AlInGa4PAs5 (space group Pmm2, orthorhombic) | GGA-PBEsol (remark: doubtful) | total (electronic + ionic) dielectric constant 14.9
MgHgTe2 (space group I-42d) | GGA-PBEsol (remark: doubtful) | total (electronic + ionic) dielectric constant 13.6
Ag2PbO2 (space group C2/c, monoclinic), under biaxial strain of -2.4% in the (010) plane | r²SCAN | total (electronic + ionic) dielectric constant 11.6
BeO2 (space group Pa-3) | GGA-PBEsol | total (electronic + ionic) dielectric constant 13.9
ordered Sn0.25Ge0.75C (space group Amm2, orthorhombic) | GGA-PBEsol | total (electronic + ionic) dielectric constant 11.6
Ca2Y2AgAuSe2Te4 (space group Amm2, orthorhombic) | GGA-PBEsol (remark: doubtful) | total (electronic + ionic) dielectric constant 22.3
MgGaAlSe2Te2 (space group P1, triclinic) | GGA-PBEsol | total (electronic + ionic) dielectric constant 10.2
LiF (space group P63/mmc, hexagonal) | DFT-LDA | total (electronic + ionic) dielectric constant 5.6 [expt.: LiF (Fm-3m): static permittivity = 9.1 (single crystal)]
Ba6S5Te (space group C2/m, monoclinic), shear strain of +2.25% between the [001] and [010] directions | GGA-PBEsol | total (electronic + ionic) dielectric constant 15.9
GeSe2 (space group I-42d, tetragonal), +3% biaxial strain parallel to (110), zero out-of-plane strain | GGA-PBEsol | total (electronic + ionic) dielectric constant 11.3
Mg3CdSSeTe2 (space group Cm, monoclinic), at 4 GPa | GGA-PBEsol | total (electronic + ionic) dielectric constant 8.0
NH4Cl (space group P-43m) | r²SCAN+D4 | total (electronic + ionic) dielectric constant 6.4 [expt.: NH4Cl (solid, Pm-3m): static permittivity = 6.8 (298 K)]